Calculated properties

At the RPBE + a wind-force scattering model level, the hop of a single Hf impurity into an adjacent Au vacancy in gold in Fm3̄m (hop length 2.92 Å, hop vector (0, 0.5, 0.5) in units of the lattice vectors a, b, c) (remark: the same calculation in r2SCAN missed its lab check; may depend on the cell's size) shows a wind effective valence times resistivity, K, with the current parallel to the atomic jump (negative sign for a wind force along the electron flow) of -252 uOhm cm. According to PBEsol on HSE06 geometries, a phosphorus–indium divacancy in zinc-blende indium(III) phosphide (charge +1, spin 1/2, about Cs symmetry, nucleus: P with 3 In at 2.55 to 2.56 Å, with the most spin) (remark: the isotropic part lacks core polarization; in a test radical the isotropic part was over 25% off the all-electron value) has a ³¹P Fermi contact hyperfine constant of 230 MHz and a dipolar ³¹P hyperfine coupling T (A∥ = A_iso + 2T) of 175 MHz. At the HSE06 on r²SCAN geometries level, an O atom (bonded to 3 In; 2.88 Å from the defect) at an O vacancy holding one H (charge +1; as H on metal; the missing O was bonded to 3 In and 1 Ga; nearest metals Ga at 1.9 Å, In at 2.2 Å, In at 2.4 Å, In at 2.6 Å and Ga at 3.6 Å) in a-InGaZnO₄ (remark: such values missed their lab check; a learned potential made the glass) shows a ¹⁷O quadrupole coupling constant (C_Q) of 4.45 MHz. According to LDA on PBEsol geometries, randomly placed Ta vacancies in Ta2N in P-3m1 (3.0 per 100 lattice sites, or 5% of the Ta sites) has a DOS at EF of 0.40 states/(eV atom). According to r²SCAN on r²SCAN+rVV10 geometries, an O atom (in O4Ru; bonded to Ru, and to 3 Mo of the surface; one of 2 alike) of reacted RuO4 (split into O3Ru (on Mo) and O (on Mo)) on Mo(110), with half a layer of O in threefold hollows (2×1) (coverage 0.89 per nm²) (remark: other products may be lower) has a ground-state Bader charge of O of -1.03 e, a final-state Bader charge of O, including the core-hole charge of -0.74 e, a number of electrons gained by the adsorbate on core-hole formation from Bader analysis, which overestimates the charge transfer of 0.77 and a CLS_max − CLS_min for O 1s over like atoms (initial state) of 0.24 eV. According to RPBE on r²SCAN geometries, vacancy-assisted Co migration in titanium disilicide in Fddd (Ti-site substitutional–vacancy pair, vacancy also on the Ti site, a shortest and c longest axis) (remark: not checked against measurements; a structure wasn't relaxed in its final electronic state) has an impurity–vacancy binding energy (positive if attractive) of 0.42 eV. At the HSE06 on r²SCAN geometries level, an O atom (bonded to 3 In and 1 Zn; 3.17 Å from the defect) at an O vacancy holding two H (charge 0; as two H on metals; the missing O was bonded to 1 In and 3 Zn; nearest metals Zn at 1.9 Å, Zn at 2.1 Å, In at 2.1 Å, Zn at 2.8 Å and Zn at 3.3 Å) in amorphous InGaZnO_x (In/Ga/Zn molar ratio 3/1/1) (remark: such values missed their lab check; a learned potential made the glass) shows a ¹⁷O quadrupole coupling constant (C_Q) of 2.68 MHz. According to HSE06 ΔSCF on r²SCAN geometries, an O atom (neighbours Ga at 1.82 Å (which has 4 O), Zn at 1.93 Å (4 O), Zn at 1.93 Å (4 O); 3.33 Å from the defect) at an O vacancy holding one H (charge +1; as H on metal; the missing O was bonded to 1 Ga and 3 Zn; nearest metals Ga at 1.8 Å, Zn at 1.9 Å, Zn at 2.4 Å, Zn at 3.0 Å and Zn at 3.2 Å) in non-crystalline Ga-Zn oxide of metal composition Ga:Zn = 1:2 (remark: not checked against measurements; a learned potential made the glass; without the cell's charged background, about 0.2 eV higher per unit of positive charge) has a ΔEB(O 1s) with respect to the pristine-film O average of -0.19 eV. At the r²SCAN on r²SCAN+rVV10 geometries level, intact adsorbed BF3 on α-quartz SiO2(0001) with 9.7 geminal silanols per nm² (coverage 0.70 per nm²) shows a vacuum level with the adsorbate relative to that of the adsorbate-free surface of 0.54 eV. According to rev-vdW-DF2, CCHCH₂CCCHCHC(ads) on Ir(111) has an adsorbate net charge from Bader charge analysis of -0.81 e, an adsorbate-induced work function change, one adsorbate per 1.03 nm² of -1.24 eV and a highest harmonic vibrational frequency of the adsorbate of 3093 1/cm. According to RPBE//r²SCAN+rVV10, the etch step (*Si)3CH + H2O(g) → (*Si)3C(OH) + H2(g) (H2O replacing H) on 4H-SiC(0001̄) with a monolayer of H (one on each outermost C atom) (cell area 0.98 nm²) (remark: r2SCAN+rVV10 missed its lab check on barriers; a lower path may exist; on the hexagonally stacked one of this polytype's two terraces) has a barrier height ΔE‡ above the adsorbed pre-reaction complex of 4.51 eV, a relative TS energy (separated reactants = 0) of 4.57 eV, an E(TS) − E(adsorbed products) of 2.99 eV and a maximum energy increase from any state to any later state along the reaction path, counting desorption of 4.57 eV. According to rev-vdW-DF2//r²SCAN+rVV10, the reaction O-H* + MoOCl4 → O-MoOCl3* + HCl at a full inhibitor layer of acetic acid (bound by AcOH + OH* → C2H3O2* + H2O; 5.4 per nm²) on amorphous Al2O3 with 7.2 OH per nm² (1.11 nm² cell) (remark: not checked against measurements; one patch of a glass that a learned potential made; the reference layer relaxed to a lower form; the slab has a lower form) has an ETS − E(separated reactants) of 2.19 eV, a barrier height measured from the adsorbed state of 2.89 eV, an increase in TS energy caused by the inhibitor, relative to the uninhibited surface, each at its best site of 3.18 eV, an E(adsorbed products) − E(separated reactants) of 0.85 eV and a ΔEr for non-interacting reactants going to non-interacting products of 1.17 eV. At the HSE06 on r²SCAN geometries level, a Ga atom (neighbours O at 1.81, 1.85, 1.90 and 1.93 Å; nearest metal Zn at 3.09 Å; 4.44 Å from the defect) at an O vacancy (charge +1; the missing O was bonded to 2 Ga and 1 Zn; nearest metals Ga at 1.6 Å, Zn at 2.2 Å, Ga at 2.7 Å, Zn at 2.9 Å and Ga at 3.4 Å) in amorphous InGaZnO_x (In/Ga/Zn molar ratio 2/1/2) (remark: a learned potential made the glass; this form is never the stable one in HSE06) shows an integrated s spin density within the atom's PAW sphere of 0.004 electrons, a p contribution to the atom's net spin in its projector augmented-wave (PAW) sphere of 0.004 electrons and a net spin of d character in the atom's projector augmented-wave sphere of 0.001 electrons. According to transition-state theory on optB88-vdW//r²SCAN+rVV10, the reaction O-H* + Hf(NMe2)4 → O-Hf(NMe2)3* + HNMe2 (Hf(NMe2)4 = tetrakis(dimethylamido)hafnium) at a full inhibitor layer of (diethylamino)trimethylsilane (bound by SiMe3(NEt2) + H* → SiC3H9* + C4H11N; 2.5 per nm²), less one molecule per cell, on amorphous HfO2 with 6.7 OH per nm² (1.19 nm² cell, gas at 10 Pa) (remark: not checked against measurements; from a constrained structure, not a true saddle; one patch of a glass that a learned potential made; the top may be a constrained point on the way into the layer; with estimated vibrations) has an activation energy for reaction out of the adsorbed state from the Arrhenius equation at 250 °C of 0.35 eV, a log10[k(250 °C)/s⁻¹] for the adsorbed precursor state reacting of 8.7, a log10 of the back-reaction rate constant in s⁻¹ at 250 °C of 12.7 and a decadic logarithm of the reaction probability per incident molecule at 250 °C of -0.1. According to transition-state theory on r²SCAN-D4//PBE0-D3(BJ), the gas-phase reaction Y(NEtMe)3 → YH(NEtMe)2 + MeN=CHMe (remark: not checked against measurements; the saddle lies below the separated products) has a log10 of the high-pressure-limit unimolecular rate constant k∞ in s⁻¹ at 200 °C of 0.6, a log10 of the high-pressure-limit unimolecular rate constant k∞ in s⁻¹ at 300 °C of 4.1 and a log10 of the high-pressure-limit unimolecular rate constant k∞ in s⁻¹ at 400 °C of 6.5. At the scalar-relativistic r²SCAN level, an isolated neutral Rb–Nb atom pair (state: lowest found, energy reference: free atoms) (remark: not checked against measurements) shows an E_int at R = 1.3 Å of 59.95 eV, an E_int at R = 1.4 Å of 40.33 eV, an E_int at R = 1.5 Å of 27.21 eV, an E_int at R = 1.6 Å of 18.32 eV, an E_int at R = 1.8 Å of 8.179 eV and an E_int at R = 2 Å of 3.611 eV. At the PBE0-D3(BJ) level, the gas-phase reaction Sc(vinyl)3 → Sc(vinyl)2 + vinyl (remark: not checked against measurements) shows a bond dissociation enthalpy at 298 K of 337.7 kJ mol⁻¹ and a reaction entropy change at 298 K, 1 bar of 169 J/(mol K). According to r²SCAN+rVV10 with HSE06 band edges, an In-for-Sb substitution in rhombohedral antimony tritelluride in R3̄m (dopant-favourable growth limit, (Δμ_In, Δμ_Sb) = (-0.72, 0) eV with respect to the elements) (remark: an unsure finite-size correction; not checked against measurements) has a defect formation energy of the 0 charge state for EF at the valence band edge of 0.11 eV and a formation energy with the Fermi level at midgap of 0.11 eV. According to r²SCAN+rVV10 with PBEsol's Born charges and ε∞, the RP-type layered perovskite Ca₄Sn₃O₁₀ (stress-free, space group P21/c, the ideal Ruddlesden-Popper cell's axes a ≤ b, single domain at 0 K and fixed strain) (remark: the Ruddlesden-Popper cell can't hold tilts that may lower it) has a static relative permittivity along the a axis of 13.8, a static relative permittivity along the b axis of 13.8 and a static permittivity parallel to the c axis of 14.6. According to RPBE ΔSCF on r²SCAN+rVV10 geometries, a Cl atom (bonded to 2 Ru and Al of the surface; one of 3 alike) of reacted GeCl4 (split into ClGe (on Ru) and 3 × Cl (on Al and Ru)) on clean RuAl(110) (adsorbed at a surface density of 1.00 × 10¹⁴ per cm²) (remark: not checked against measurements; other products may be lower) has a ΔBE(Cl 2p3/2) vs. Cl bonded to Ge in GeCl₄(g) (adsorbate-free surface work function Φ added) of -2.88 eV. According to r²SCAN+rVV10//rev-vdW-DF2, the reaction CHCHCHCC* → CHCHCH* + C2* on Ni/Si-terminated NiSi(111) (remark: not checked against measurements) has a reaction energy for separately adsorbed reactants and products of -0.20 eV. At the LAK ΔSCF on r²SCAN geometries level, an O atom (neighbours Ga at 1.90 Å (which has 4 O), Ga at 2.00 Å (4 O), Ga at 2.12 Å (4 O), Ga at 2.14 Å (5 O); 2.28 Å from the defect) at an O vacancy (charge 0; the missing O was bonded to 3 Ga; nearest metals Ga at 1.5 Å, Ga at 1.7 Å, Ga at 2.0 Å, Ga at 2.8 Å and Ga at 3.1 Å) in a-Ga₂O₃ (remark: not checked against measurements; a learned potential made the glass) shows a ΔEB(O 1s) with respect to the pristine-film O average of 0.63 eV. At the PBE0-D3(BJ)//ωB97X-D3(BJ) level, the gas-phase dissociative ionization e⁻ + La(iPr-fmd) → La + iPr-fmd⁺ (rearranged) + 2 e⁻ (iPr-fmd: N,N'-diisopropylformamidinato) (remark: not checked against measurements; a ground state's spin is unsure; an atom's spin-orbit lowering may be too small) shows a thermochemical threshold at 0 K of 9.95 eV. According to r²SCAN with HSE06 band edges, a F-for-O substitution in rutile germanium oxide in P4₂/mnm (dopant-favourable growth limit, (Δμ_F, Δμ_O) = (-3.29, -2.73) eV with respect to the elements) (remark: not checked against measurements) has a defect formation energy of the +1 charge state for EF at the valence band edge of -2.24 eV and a formation energy with the Fermi level at midgap of -0.36 eV.